Calculated properties

Within r2SCAN+rVV10, the removal of one surface atom as GeCl(g) on Ge(100)-p(2×2) + 1.6 Cl/nm², adsorbed on the bare buckled-dimer surface (surface area of 1.28 nm² per cell) (remark: not checked against measurements; an upper bound) is found to have a removal energy at the easiest site found, with any ligands taken from the surface of 4.48 eV.
Within rev-vdW-DF2//r2SCAN+rVV10, the removal of one surface atom as SiBr(g) on initially bare Si0.5Ge0.5(100), with buckled dimers (p(2×2)), after adsorbing 6.5 Br per nm² (surface area of 1.23 nm² per cell) (remark: not checked against measurements; an upper bound; one random arrangement of the alloy) is found to have a removal energy at the easiest site found, with any ligands taken from the surface of 4.81 eV.
The removal of one surface atom as ZnBr2(g) on rearranged configuration of the OH-covered amorphous InGaZnO4 surface after exchange of 3.4 OH groups per nm² for Br (surface area of 1.16 nm² per cell) was studied in rev-vdW-DF2//r2SCAN+rVV10 (remark: not checked against measurements; a rebuilt layer, which a real surface needn't reach; an upper bound; one patch of a glass that a learned potential made), where its removal energy at the easiest site found, with any ligands taken from the surface equals 3.48 eV.
Within RPBE//r2SCAN+rVV10, the removal of one surface atom as SiCl2(g) on Si(111):Cl with one Cl on every top-layer Si atom, plus 10.4 adsorbed Cl per nm² (surface area of 1.15 nm² per cell) (remark: not checked against measurements; a rebuilt layer, which a real surface needn't reach; an upper bound) is found to have a removal energy at the easiest site found, with any ligands taken from the surface of 2.15 eV.
The removal of one surface atom as H2O(g) on rearranged OH-terminated amorphous Al2O3 after adsorption of 0.9 HCl/nm² (surface area of 1.11 nm² per cell) was studied in HSE06//r2SCAN+rVV10 (remark: not checked against measurements; a rebuilt layer, which a real surface needn't reach; an upper bound; one patch of a glass that a learned potential made), where its removal energy at the easiest site found, with any ligands taken from the surface equals 1.04 eV.
The removal of one surface atom as Cu(g) on Cl/Cu(110) with 1.4 Cl atoms nm⁻² adsorbed on the originally clean surface (surface area of 0.72 nm² per cell) was studied in r2SCAN+rVV10 (remark: not checked against measurements; an upper bound), where its removal energy at the easiest site found, with any ligands taken from the surface equals 4.53 eV.
The removal of one surface atom as W(g) on F/W(110) with 14.2 F atoms nm⁻² adsorbed on the originally clean surface (surface area of 0.85 nm² per cell) was studied in rev-vdW-DF2//r2SCAN+rVV10 (remark: not checked against measurements; an upper bound), where its removal energy at the easiest site found, with any ligands taken from the surface equals 8.51 eV.
The removal of one surface atom as H2O(g) on α-cristobalite SiO2(101) with 4.9 single silanols per nm², after adsorbing 0.6 HF per nm² (1.63 nm² cell) was studied in r2SCAN+rVV10 (remark: not checked against measurements; an upper bound), where its removal energy at the easiest site found, with any ligands taken from the surface equals 0.69 eV.
The removal of one surface atom as AlH3(g) on H/Al(110) with 8.9 H atoms nm⁻² adsorbed on the originally clean surface (surface area of 0.90 nm² per cell) was studied in RPBE//r2SCAN+rVV10 (remark: not checked against measurements; a rebuilt layer, which a real surface needn't reach; an upper bound), where its removal energy at the easiest site found, with any ligands taken from the surface equals 0.93 eV.
The removal of one surface atom as AlCl3(g) on Cl-adsorbed AlN(10-10) (θ = 4.3 Cl/nm², initially adsorbate-free surface) (surface area of 0.93 nm² per cell) was studied in RPBE//r2SCAN+rVV10 (remark: not checked against measurements; a rebuilt layer, which a real surface needn't reach; an upper bound), where its removal energy at the easiest site found, with any ligands taken from the surface equals 4.91 eV.
The removal of one surface atom as RuO4(g) on O/Ru(10-10) with 6.5 O atoms nm⁻² adsorbed on the originally clean surface (surface area of 0.92 nm² per cell) was studied in r2SCAN+rVV10 (remark: not checked against measurements; an upper bound; r2SCAN+rVV10's magnetism here may be an artefact), where its removal energy at the easiest site found, with any ligands taken from the surface equals 9.74 eV.
Within rev-vdW-DF2//r2SCAN+rVV10, the removal of one surface atom as PCl3(g) on initially bare InP(110), after adsorbing 2.0 HCl per nm² (1.47 nm² cell) (remark: not checked against measurements; an upper bound) is found to have a removal energy at the easiest site found, with any ligands taken from the surface of 4.61 eV.
The removal of one surface atom as H2O(g) on HBr-adsorbed a-HfO2 (2.5 HBr/nm², initially bare surface) (surface area of 1.20 nm² per cell) was studied in rev-vdW-DF2//r2SCAN+rVV10 (remark: not checked against measurements; a rebuilt layer, which a real surface needn't reach; an upper bound; one patch of a glass that a learned potential made), where its removal energy at the easiest site found, with any ligands taken from the surface equals 1.37 eV.
Within r2SCAN+rVV10, the removal of one surface atom as Ti(g) on TiN(100) from a bare start, with 11.2 N per nm² substituted, each by 2 O (surface area of 0.71 nm² per cell) (remark: not checked against measurements; a rebuilt layer, which a real surface needn't reach; an upper bound) is found to have a removal energy at the easiest site found, with any ligands taken from the surface of 7.89 eV.
Within rev-vdW-DF2//r2SCAN+rVV10, the removal of one surface atom as GaCl(g) on initially bare GaAs(110), after adsorbing 4.4 Cl per nm² (1.35 nm² cell) (remark: not checked against measurements; a rebuilt layer, which a real surface needn't reach; an upper bound) is found to have a removal energy at the easiest site found, with any ligands taken from the surface of 2.54 eV.
The removal of one surface atom as InF3(g) on hydroxylated (111) surface of bixbyite In2O3 with 3.4 bridging OH groups per nm², following adsorption of 4.5 HF per nm² (surface area of 1.78 nm² per cell) was studied in rev-vdW-DF2//r2SCAN+rVV10 (remark: not checked against measurements; a rebuilt layer, which a real surface needn't reach; an upper bound), where its removal energy at the easiest site found, with any ligands taken from the surface equals 5.00 eV.
The removal of one surface atom as TaO2(g) on initially bare cubic TaN(100), after replacing 7.8 N per nm² by O (surface area of 0.77 nm² per cell) was studied in RPBE//r2SCAN+rVV10 (remark: not checked against measurements; a rebuilt layer, which a real surface needn't reach; an upper bound; the starting surface has a lower form), where its removal energy at the easiest site found, with any ligands taken from the surface equals 7.39 eV.
Within RPBE//r2SCAN+rVV10, the removal of one surface atom as H2O(g) on initially bare wurtzite ZnO(10-10), after adsorbing 4.5 HBr per nm² (1.34 nm² cell) (remark: not checked against measurements; an upper bound) is found to have a removal energy at the easiest site found, with any ligands taken from the surface of 1.59 eV.
The removal of one surface atom as Pt(g) on I/Pt(111) with 1.2 I atoms nm⁻² adsorbed on the originally clean surface (surface area of 0.80 nm² per cell) was studied in rev-vdW-DF2//r2SCAN+rVV10 (remark: not checked against measurements; an upper bound; r2SCAN+rVV10's magnetism here may be an artefact), where its removal energy at the easiest site found, with any ligands taken from the surface equals 6.80 eV.
The removal of one surface atom as Mo(g) on N/Mo(110) with 7.2 N atoms nm⁻² adsorbed on the originally clean surface (surface area of 0.84 nm² per cell) was studied in RPBE//r2SCAN+rVV10 (remark: not checked against measurements; an upper bound), where its removal energy at the easiest site found, with any ligands taken from the surface equals 5.87 eV.
Within HSE06//r2SCAN+rVV10, the removal of one surface atom as ZrF4(g) on fluorinated ZrO2(-111) (monoclinic, rearranged, with F) + 3.0 adsorbed HF per nm² (surface area of 1.33 nm² per cell) (remark: not checked against measurements; a rebuilt layer, which a real surface needn't reach; an upper bound) is found to have a removal energy at the easiest site found, with any ligands taken from the surface of 1.39 eV.
Within HSE06//r2SCAN+rVV10, the removal of one surface atom as GaBr3(g) on rearranged form of bare β-Ga2O3(010), after adsorbing 5.1 HBr per nm² (1.37 nm² cell) (remark: not checked against measurements; a rebuilt layer, which a real surface needn't reach; an upper bound) is found to have a removal energy at the easiest site found, with any ligands taken from the surface of 3.09 eV.
The removal of one surface atom as Ni(g) on I-adsorbed NiAl(110) (θ = 8.7 I/nm², initially adsorbate-free surface) (surface area of 0.92 nm² per cell) was studied in r2SCAN+rVV10 (remark: not checked against measurements; a rebuilt layer, which a real surface needn't reach; an upper bound), where its removal energy at the easiest site found, with any ligands taken from the surface equals 5.34 eV.
Within r2SCAN+rVV10, the removal of one surface atom as SiF(g) on fully Si–OH terminated 4H-SiC(0001) (one OH per top Si) after F replaces 6.1 × 10¹⁴ OH per cm² (surface area of 0.98 nm² per cell) (remark: not checked against measurements; an upper bound; on the hexagonally stacked one of this polytype's two terraces; the starting surface has a lower form) is found to have a removal energy at the easiest site found, with any ligands taken from the surface of 9.69 eV.
Within HSE06//r2SCAN+rVV10, the removal of one surface atom as SnF4(g) on hydroxylated rutile SnO2(110), with 4.7 terminal OH and 4.7 bridging OH per nm², after replacing 7.0 OH per nm² by F (surface area of 1.29 nm² per cell) (remark: not checked against measurements; an upper bound; sensitive to the slab's thickness) is found to have a removal energy at the easiest site found, with any ligands taken from the surface of 6.17 eV.